1. monoclinic Pd5In6 [C2/m, no. 12], neutral palladium vacancy (site 2 of 3), 33-atom supercell, Pd-rich conditions: GGA-PBEsol energy of formation 1.10 eV
2. trigonal Hf4Se7Te [P3m1, no. 156], neutral hafnium vacancy (site 3 of 4), 36-atom host supercell, chemical potentials taken from the elemental phases: rVV10 energy of formation 6.72 eV
3. trigonal InAl3P2Sb2 [P3m1, no. 156], neutral indium-on-phosphorus antisite defect (next to 3 Al and 1 In), 32-atom host supercell, chemical potentials taken from the elemental phases: SCAN (remark: doubtful: it includes the strain energy of another functional's geometry) energy of formation 2.61 eV
4. Sr5Zn6 [Cmmm], neutral Zn vacancy (site 3 of 3), 33-atom cell, Sr-rich: r²SCAN energy of formation 0.40 eV
5. trigonal InAlAsSb [P3m1, no. 156], neutral arsenic-on-indium antisite defect, 36-atom host supercell, chemical potentials taken from the elemental phases: AM05 (remark: doubtful: it includes the strain energy of another functional's geometry) energy of formation 1.42 eV
6. cubic Y3GaO [Pm-3m, no. 221], neutral yttrium vacancy, 40-atom host supercell, chemical potentials taken from the elemental phases: r²SCAN energy of formation 0.40 eV
7. InSbSSe2, neutral selenium vacancy (next to 3 Sb) in a sheet, 35-atom host supercell, chemical potentials taken from the elemental phases: GGA-PBEsol energy of formation 1.50 eV
8. trigonal InAlN2 [P3m1, no. 156], neutral aluminum-on-indium antisite defect, 36-atom host supercell, chemical potentials taken from the elemental phases: HSE (remark: doubtful: it includes the strain energy of another functional's geometry) energy of formation -3.38 eV